We ran HSE12s on the (112̄0) surface plane of Co₄IrNi₃ (P3m1) (5.1 Å thick) (remark: doubtful) and found that its work function is 4.38 eV.
When Ga4AlAs5 (Imm2) is calculated with GGA-PBEsol, the volume is 23.0 Å³ per atom.
When Fe substituting for Ni in MgNi2P2 (I4/mmm) (1 in 10) is calculated with r2SCAN+rVV10, the DOS within ~0.4 eV of E_F is 0.441 states/eV per atom.
When ordered Sn₁.₅Si₁.₅N₄ (Cc) is calculated with HSE, the calculated band gap is 2.91 eV.